Computed values

- amorphous In-Zn oxide (In:Zn = 1:5), Zn atom (with a share of the trapped electrons; neighbours O at 1.99, 2.02 and 2.05 Å; nearest metal In at 2.74 Å; 3.77 Å from the defect) at interstitial H (charge -1; as a hydroxyl; nearest metals Zn at 2.4 Å, Zn at 2.5 Å, Zn at 2.7 Å, Zn at 2.8 Å and In at 2.8 Å): LAK on r2SCAN geometries (remark: such values missed their lab check; a learned potential made the glass; it may ionize in a larger cell; metals trap two of the electrons, and in HSE06 such forms are almost never as stable as charge +1; includes a lasting rearrangement of the glass) ⁶⁷Zn quadrupolar coupling constant C_Q 14.1 MHz, quadrupolar asymmetry 0.10
- amorphous Ga-Zn mixed oxide with a molar Ga-to-Zn ratio of 1:1, Zn atom (bonded to 4 O; 3.16 Å from the defect) at interstitial H (charge -1; as a hydroxyl; nearest metals Zn at 2.2 Å, Zn at 2.3 Å, Zn at 2.4 Å, Zn at 2.5 Å and Zn at 2.8 Å): r2SCAN meta-GGA (remark: such values missed their lab check; a learned potential made the glass; metals trap two of the electrons; includes a lasting rearrangement of the glass) ⁶⁷Zn quadrupolar coupling constant C_Q -31.9 MHz, quadrupolar asymmetry 0.47
- amorphous In-Zn mixed oxide with a molar In-to-Zn ratio of 1:3, Zn atom (neighbours O at 1.97, 2.00 and 2.09 Å; H at 1.67 Å; nearest metal Zn at 2.88 Å; 1.67 Å from the defect) at an O vacancy with one H 2.2 Å away (charge -1; as H on metal; the missing O was bonded to 1 In and 3 Zn; the metals nearest to the vacant site are Zn at 1.6 Å, In at 1.9 Å, Zn at 2.1 Å, Zn at 2.2 Å and Zn at 3.2 Å): HSE06 on r2SCAN geometries (remark: such values missed their lab check; a learned potential made the glass; the structure isn't a minimum in HSE06; it may ionize in a larger cell; metals trap two of the electrons, and in HSE06 such forms are almost never as stable as charge +1) ⁶⁷Zn quadrupolar coupling constant C_Q 22.3 MHz, quadrupolar asymmetry 0.76
- amorphous In-Zn mixed oxide with a molar In-to-Zn ratio of 1:2, Zn atom (bonded to 4 O; 3.99 Å from the defect) at interstitial H (charge +1; as a hydroxyl; nearest metals In at 2.5 Å, In at 2.5 Å, In at 2.6 Å, In at 2.7 Å and In at 3.5 Å): r2SCAN meta-GGA (remark: such values missed their lab check; a learned potential made the glass; includes a lasting rearrangement of the glass) ⁶⁷Zn quadrupolar coupling constant C_Q 22.3 MHz, quadrupolar asymmetry 0.80
- amorphous Ga-Zn mixed oxide with a molar Ga-to-Zn ratio of 1:5, Zn atom (bonded to 4 O; 2.99 Å from the defect) at an O vacancy holding one H (charge +1; as H on metal; the missing O was bonded to 2 Ga and 1 Zn; nearest metals Ga at 1.7 Å, Zn at 2.0 Å, Ga at 2.9 Å, Zn at 3.1 Å and Ga at 3.4 Å): HSE06 on r2SCAN geometries (remark: such values missed their lab check; a learned potential made the glass) ⁶⁷Zn quadrupolar coupling constant C_Q 47.4 MHz
- amorphous InGaZnO_x (In/Ga/Zn molar ratio 2/1/2), Zn atom (neighbours O at 1.89, 2.04 and 2.08 Å; H at 1.64 Å; nearest metal In at 2.79 Å; 1.64 Å from the defect) at interstitial H (charge -1; as H on metal; nearest metals Zn at 1.6 Å, In at 2.1 Å, In at 2.6 Å, In at 3.0 Å and In at 3.4 Å): LAK on r2SCAN geometries (remark: such values missed their lab check; a learned potential made the glass; usually not the lowest form at this charge) ⁶⁷Zn quadrupolar coupling constant C_Q -21.4 MHz, quadrupolar asymmetry 0.50
- amorphous Ga-Zn mixed oxide with a molar Ga-to-Zn ratio of 1:2, Zn atom (bonded to 4 O; 2.46 Å from the defect) at interstitial H (charge -1; as a hydroxyl; nearest metals Zn at 2.5 Å, Ga at 2.5 Å, Zn at 2.6 Å, Ga at 2.7 Å and Zn at 2.8 Å): HSE06 on r2SCAN geometries (remark: such values missed their lab check; a learned potential made the glass; it may ionize in a larger cell; metals trap two of the electrons, and in HSE06 such forms are almost never as stable as charge +1) ⁶⁷Zn quadrupolar coupling constant C_Q -19.5 MHz
- amorphous InGaZnO_x (In/Ga/Zn molar ratio 2/1/3), Zn atom (bonded to 4 O at 1.90 to 2.00 Å), pristine, quenched model 6: r2SCAN meta-GGA (remark: such values missed their lab check; a learned potential made the glass) ⁶⁷Zn quadrupolar coupling constant C_Q -19.3 MHz, quadrupolar asymmetry 0.64